Simulation summary

We ran r²SCAN on an O atom (bonded to 2 In and 2 Ga; 3.09 Å from the defect) at an O vacancy with one H 3.1 Å away (charge -1; as H on metal; the missing O was bonded to 2 Ga and 1 Zn; the metals nearest to the vacant site are In at 1.8 Å, Zn at 2.1 Å, Ga at 2.7 Å, In at 3.0 Å and Ga at 3.1 Å) in amorphous In-Ga-Zn oxide (In:Ga:Zn = 1:1:2) (remark: not checked against measurements; a learned potential made the glass; it may ionize in a larger cell; metals trap two of the electrons, and in HSE06 such forms are almost never as stable as charge +1; without the cell's charged background, about 0.2 eV higher per unit of positive charge; with the core hole its sign may differ) and found that its initial-state O 1s binding-energy shift (relative to its element's mean in the defect-free film) is 0.13 eV and its initial-state O 1s binding-energy shift (relative to the same atom without the defect) is -0.40 eV.
We ran r²SCAN on an O atom (neighbours Ga at 1.87 Å (which has 4 O), Ga at 1.92 Å (5 O), Ga at 2.01 Å (5 O)) in non-crystalline In-Ga oxide of metal composition In:Ga = 1:1 (non-defective cell, melt-quench realization 7) (remark: not checked against measurements; a learned potential made the glass) and found that its initial-state O 1s binding-energy shift (relative to its element's mean in the defect-free film) is 0.34 eV.
When an O atom (bonded to 4 In; 3.97 Å from the defect) at an O vacancy (charge +2; the missing O was bonded to 3 In; nearest metals In at 2.2 Å, In at 2.4 Å, In at 2.6 Å, In at 3.0 Å and In at 3.4 Å) in amorphous In2O3 is calculated with r²SCAN (remark: not checked against measurements; a learned potential made the glass; without the cell's charged background, about 0.2 eV higher per unit of positive charge; with the core hole its sign may differ), the initial-state O 1s binding-energy shift (relative to its element's mean in the defect-free film) is 0.01 eV and the initial-state O 1s binding-energy shift (relative to the same atom without the defect) is 0.00 eV.
We ran r²SCAN on an O atom (bonded to 1 In and 2 Ga; 2.88 Å from the defect) at an O vacancy holding two H (charge 0; as two H on metals; the missing O was bonded to 2 In and 2 Ga; nearest metals Ga at 1.8 Å, In at 2.3 Å, Ga at 2.5 Å, In at 2.6 Å and Ga at 3.5 Å) in non-crystalline In-Ga oxide of metal composition In:Ga = 3:1 (remark: not checked against measurements; a learned potential made the glass; with the core hole its sign may differ) and found that its initial-state O 1s binding-energy shift (relative to its element's mean in the defect-free film) is 0.01 eV and its initial-state O 1s binding-energy shift (relative to the same atom without the defect) is -0.08 eV.
We ran r²SCAN on an O atom (bonded to 4 In; 2.43 Å from the defect) at interstitial H (charge +1; as a hydroxyl; nearest metals Zn at 2.5 Å, In at 2.6 Å, In at 2.6 Å, Zn at 2.7 Å and In at 2.8 Å) in non-crystalline In-Zn oxide of metal composition In:Zn = 2:1 (remark: not checked against measurements; a learned potential made the glass; without the cell's charged background, about 0.2 eV higher per unit of positive charge; with the core hole its sign may differ) and found that its initial-state O 1s binding-energy shift (relative to its element's mean in the defect-free film) is -0.44 eV and its initial-state O 1s binding-energy shift (relative to the same atom without the defect) is 0.06 eV.
When an O atom (neighbours Zn at 2.00 Å (which has 4 O), Zn at 2.00 Å (4 O), Zn at 2.09 Å (4 O), In at 2.16 Å (5 O); 3.21 Å from the defect) at an O vacancy (charge 0; the missing O was bonded to 2 In and 2 Zn; nearest metals In at 1.5 Å, In at 2.0 Å, Zn at 2.5 Å, Zn at 2.9 Å and Zn at 3.0 Å) in amorphous In-Zn oxide (In:Zn = 1:3) is calculated with r²SCAN (remark: not checked against measurements; a learned potential made the glass; includes a lasting rearrangement of the glass; with the core hole its sign may differ), the initial-state O 1s binding-energy shift (relative to its element's mean in the defect-free film) is 0.92 eV and the initial-state O 1s binding-energy shift (relative to the same atom without the defect) is 0.44 eV.
We ran r²SCAN on an O atom (bonded to 3 Ga; 2.79 Å from the defect) at an O vacancy (charge 0; the missing O was bonded to 2 Ga and 1 Zn; nearest metals Ga at 1.6 Å, Ga at 1.6 Å, Zn at 2.3 Å, Ga at 2.9 Å and Ga at 3.2 Å) in non-crystalline Ga-Zn oxide of metal composition Ga:Zn = 5:1 (remark: not checked against measurements; a learned potential made the glass; with the core hole its sign may differ) and found that its initial-state O 1s binding-energy shift (relative to its element's mean in the defect-free film) is 0.17 eV and its initial-state O 1s binding-energy shift (relative to the same atom without the defect) is -0.10 eV.
We ran r²SCAN on an O atom (bonded to 1 In, 1 Ga and 1 Zn; 3.42 Å from the defect) at an O vacancy holding one H (charge -1; as H on metal; the missing O was bonded to 1 In, 1 Ga and 1 Zn; nearest metals Ga at 1.6 Å, In at 1.9 Å, Zn at 1.9 Å, Ga at 3.2 Å and In at 3.5 Å) in amorphous phase of InGaZnO4 (3 K/ps quench) (remark: not checked against measurements; a learned potential made the glass; metals trap two of the electrons, and in HSE06 such forms are almost never as stable as charge +1; includes a lasting rearrangement of the glass; without the cell's charged background, about 0.2 eV higher per unit of positive charge; with the core hole its sign may differ) and found that its initial-state O 1s binding-energy shift (relative to its element's mean in the defect-free film) is 0.15 eV and its initial-state O 1s binding-energy shift (relative to the same atom without the defect) is -0.04 eV.
We ran r²SCAN on an O atom (bonded to 1 In and 2 Ga; to 2 In and 1 Ga without the defect; 2.58 Å from the defect) at an O vacancy holding two H (charge 0; as two H on metals; the missing O was bonded to 3 Ga; nearest metals Ga at 2.1 Å, Ga at 2.3 Å, Ga at 2.9 Å, Zn at 3.0 Å and Ga at 3.2 Å) in amorphous In-Ga-Zn-O (In:Ga:Zn = 1:4:1) (remark: not checked against measurements; a learned potential made the glass; includes a lasting rearrangement of the glass; with the core hole its sign may differ) and found that its initial-state O 1s binding-energy shift (relative to its element's mean in the defect-free film) is 0.60 eV and its initial-state O 1s binding-energy shift (relative to the same atom without the defect) is 0.31 eV.
When an O atom (bonded to 3 Ga; 2.70 Å from the defect) at an O vacancy (charge 0; the missing O was bonded to 1 In and 2 Ga; nearest metals In at 1.6 Å, Ga at 1.7 Å, Ga at 2.4 Å, Ga at 3.2 Å and Ga at 3.7 Å) in non-crystalline In-Ga oxide of metal composition In:Ga = 1:2 is calculated with r²SCAN (remark: not checked against measurements; a learned potential made the glass; with the core hole its sign may differ), the initial-state O 1s binding-energy shift (relative to its element's mean in the defect-free film) is 0.02 eV and the initial-state O 1s binding-energy shift (relative to the same atom without the defect) is -0.03 eV.
We ran r²SCAN on an O atom (bonded to 3 In; 3.17 Å from the defect) at an O vacancy holding one H (charge -1; as H on metal; the missing O was bonded to 2 In, 1 Ga and 1 Zn; nearest metals Ga at 2.1 Å, In at 2.1 Å, Zn at 2.5 Å, In at 2.5 Å and In at 3.6 Å) in amorphous In-Ga-Zn-O (In:Ga:Zn = 3:2:1) (remark: not checked against measurements; a learned potential made the glass; metals trap two of the electrons, and in HSE06 such forms are almost never as stable as charge +1; includes a lasting rearrangement of the glass; without the cell's charged background, about 0.2 eV higher per unit of positive charge; with the core hole its sign may differ) and found that its initial-state O 1s binding-energy shift (relative to its element's mean in the defect-free film) is -0.71 eV and its initial-state O 1s binding-energy shift (relative to the same atom without the defect) is -0.19 eV.
We ran r²SCAN on an O atom (bonded to 3 In and 1 Zn; 3.15 Å from the defect) at an O vacancy with one H 2.1 Å away (charge -1; as H on metal; the missing O was bonded to 3 In; the metals nearest to the vacant site are In at 1.7 Å, In at 1.8 Å, In at 2.2 Å, In at 3.6 Å and In at 3.9 Å) in non-crystalline In-Zn oxide of metal composition In:Zn = 5:1 (remark: not checked against measurements; a learned potential made the glass; the structure isn't a minimum in HSE06; metals trap two of the electrons, and in HSE06 such forms are almost never as stable as charge +1; without the cell's charged background, about 0.2 eV higher per unit of positive charge; with the core hole its sign may differ) and found that its initial-state O 1s binding-energy shift (relative to its element's mean in the defect-free film) is 0.42 eV and its initial-state O 1s binding-energy shift (relative to the same atom without the defect) is -0.03 eV.
We ran r²SCAN on an O atom (bonded to 1 In and 3 Zn; 3.64 Å from the defect) at interstitial H (charge -1; as a hydroxyl; nearest metals Zn at 2.3 Å, In at 2.4 Å, Zn at 2.5 Å, Zn at 2.6 Å and In at 3.1 Å) in non-crystalline In-Zn oxide of metal composition In:Zn = 1:2 (remark: not checked against measurements; a learned potential made the glass; it may ionize in a larger cell; metals trap two of the electrons, and in HSE06 such forms are almost never as stable as charge +1; includes a lasting rearrangement of the glass; without the cell's charged background, about 0.2 eV higher per unit of positive charge; with the core hole its sign may differ) and found that its initial-state O 1s binding-energy shift (relative to its element's mean in the defect-free film) is 0.07 eV and its initial-state O 1s binding-energy shift (relative to the same atom without the defect) is 0.24 eV.
We ran r²SCAN on an O atom (bonded to 4 In; 3.71 Å from the defect) at an O vacancy (charge +2; the missing O was bonded to 2 In and 1 Ga; nearest metals Ga at 2.0 Å, In at 2.3 Å, In at 2.6 Å, Ga at 2.9 Å and Ga at 3.7 Å) in non-crystalline In-Ga oxide of metal composition In:Ga = 2:1 (remark: not checked against measurements; a learned potential made the glass; without the cell's charged background, about 0.2 eV higher per unit of positive charge; with the core hole its sign may differ) and found that its initial-state O 1s binding-energy shift (relative to its element's mean in the defect-free film) is -0.34 eV and its initial-state O 1s binding-energy shift (relative to the same atom without the defect) is 0.21 eV.
We ran r²SCAN on an O atom (neighbours Zn at 1.97 Å (which has 4 O), Zn at 2.01 Å (4 O), Zn at 2.02 Å (3 O), Zn at 2.06 Å (5 O); 2.65 Å from the defect) at an O vacancy holding one H (charge -1; as H on metal; the missing O was bonded to 1 In and 3 Zn; nearest metals Zn at 1.8 Å, Zn at 2.0 Å, Zn at 2.2 Å, In at 2.7 Å and Zn at 3.0 Å) in non-crystalline In-Zn oxide of metal composition In:Zn = 1:5 (remark: not checked against measurements; a learned potential made the glass; it may ionize in a larger cell; metals trap two of the electrons, and in HSE06 such forms are almost never as stable as charge +1; includes a lasting rearrangement of the glass; without the cell's charged background, about 0.2 eV higher per unit of positive charge; with the core hole its sign may differ) and found that its initial-state O 1s binding-energy shift (relative to its element's mean in the defect-free film) is 0.24 eV and its initial-state O 1s binding-energy shift (relative to the same atom without the defect) is 0.44 eV.
When an O atom (bonded to 1 In and 2 Ga; 3.29 Å from the defect) at interstitial H (charge +1; as a hydroxyl; nearest metals Ga at 2.3 Å, Ga at 2.6 Å, In at 2.6 Å, In at 3.0 Å and Ga at 3.0 Å) in amorphous In-Ga-Zn oxide (In:Ga:Zn = 2:3:1) is calculated with r²SCAN (remark: not checked against measurements; a learned potential made the glass; without the cell's charged background, about 0.2 eV higher per unit of positive charge; with the core hole its sign may differ), the initial-state O 1s binding-energy shift (relative to its element's mean in the defect-free film) is 0.58 eV and the initial-state O 1s binding-energy shift (relative to the same atom without the defect) is 0.04 eV.